crystal	case	method	remark	result
NO adlayer on the Mo(111) surface	supercell area of 1.2 nm²	RPBE//rev-vdW-DF2	-	mean adsorption energy per adsorbate (negative if bound) (0.8 per nm²) -2.71 eV; mean adsorption energy per adsorbate (negative if bound) (3.3 per nm²) -2.83 eV; mean adsorption energy per adsorbate (negative if bound) (7.5 per nm²) -2.49 eV; mean adsorption energy per adsorbate (negative if bound) (9.2 per nm²) -2.31 eV
C2H4-covered Si-terminated MnP-type RhSi(011) (cell setting b < a < c)	supercell area of 1.58 nm²	r²SCAN+rVV10//rev-vdW-DF2	not checked against measurements	mean adsorption energy per adsorbate (negative if bound) (0.6 per nm²) -1.18 eV; mean adsorption energy per adsorbate (negative if bound) (4.4 per nm²) -1.21 eV; mean adsorption energy per adsorbate (negative if bound) (5.1 per nm²) -1.23 eV
AlF adlayer on the Ru(0001) surface	supercell area of 1.02 nm²	optB88-vdW//rev-vdW-DF2	not checked against measurements; lies above a mixture of thinner and denser layers in rev-vdW-DF2	mean adsorption energy per adsorbate (negative if bound) (3.9 per nm²) -3.13 eV; mean adsorption energy per adsorbate (negative if bound) (5.9 per nm²) -3.10 eV; mean adsorption energy per adsorbate (negative if bound) (9.8 per nm²) -3.15 eV
adlayer of CO on the Si termination of CoSi2(111)	supercell area of 1.12 nm²	rev-vdW-DF2	not checked against measurements	mean adsorption energy per adsorbate (negative if bound) (12.6 per nm²) -0.68 eV
(110) facet of NiAl, Al/Ni-terminated, with adsorbed NO	supercell area of 0.94 nm²	optB88-vdW//rev-vdW-DF2	not checked against measurements; at best metastable in rev-vdW-DF2	mean adsorption energy per adsorbate (negative if bound) (12.8 per nm²) -1.52 eV
(100) facet of CoSi, Co/Si-terminated, with adsorbed CH3	supercell area of 1.17 nm²	r²SCAN+rVV10//rev-vdW-DF2	not checked against measurements; the surface itself rearranges; lies above a mixture of thinner and denser layers in rev-vdW-DF2; the slab's lower magnetic state isn't used	mean adsorption energy per adsorbate (negative if bound) (12.8 per nm²) -1.02 eV
an adlayer of NO on Al-terminated RuAl(100)	1.07 nm² cell	r²SCAN+rVV10//rev-vdW-DF2	not checked against measurements; at best metastable in rev-vdW-DF2; may be too high, as it was run without spin	mean adsorption energy per adsorbate (negative if bound) (3.7 per nm²) -3.12 eV; mean adsorption energy per adsorbate (negative if bound) (7.4 per nm²) -2.99 eV; mean adsorption energy per adsorbate (negative if bound) (8.4 per nm²) -2.96 eV
CO/θ-CuAl2(001), Al-terminated surface	supercell area of 1.46 nm²	optB88-vdW//rev-vdW-DF2	not checked against measurements; the surface itself rearranges; at best metastable in rev-vdW-DF2	mean adsorption energy per adsorbate (negative if bound) (11.6 per nm²) -0.96 eV
layer of Zn adatoms on the (110) surface of W	supercell area of 1.14 nm²	r²SCAN+rVV10//rev-vdW-DF2	not checked against measurements	mean adsorption energy per adsorbate (negative if bound) (0.9 per nm²) -1.99 eV; mean adsorption energy per adsorbate (negative if bound) (14.1 per nm²) -2.52 eV; mean adsorption energy per adsorbate (negative if bound) (17.6 per nm²) -2.27 eV; mean adsorption energy per adsorbate (negative if bound) (18.4 per nm²) -2.22 eV
an adlayer of CH3 on Si-terminated tetragonal MoSi2(112)	1.24 nm² cell	optB88-vdW//rev-vdW-DF2	not checked against measurements; the surface itself rearranges; may be far too high, as forms that rebuild the surface were set aside	mean adsorption energy per adsorbate (negative if bound) (11.3 per nm²) -1.83 eV; mean adsorption energy per adsorbate (negative if bound) (12.1 per nm²) -1.63 eV
CH3 on Si-terminated t-WSi2(112)	supercell area of 1.24 nm²	r²SCAN+rVV10//rev-vdW-DF2	not checked against measurements	mean adsorption energy per adsorbate (negative if bound) (0.8 per nm²) -2.87 eV; mean adsorption energy per adsorbate (negative if bound) (3.2 per nm²) -2.78 eV; mean adsorption energy per adsorbate (negative if bound) (4.8 per nm²) -2.70 eV
(110) facet of CoAl, Al/Co-terminated, with adsorbed CO	supercell area of 0.91 nm²	r²SCAN+rVV10//rev-vdW-DF2	not checked against measurements; at best metastable in rev-vdW-DF2; a forced packing, past saturation; the slab's lower magnetic state isn't used	mean adsorption energy per adsorbate (negative if bound) (15.4 per nm²) -1.17 eV